Crystal  Space group  Case  Functional  Result
Ag3Te (silver telluride)  #194  (10-10) facet, 10.7-Å-thick slab  AM05  WF 4.48 eV
D022 niobium trialuminide  #139  Be replacing Al (site 1 of 2), 16.7% Be-doped  WC  density of electronic states g(E) within roughly 0.4 eV on either side of the Fermi level 0.324 states/eV per atom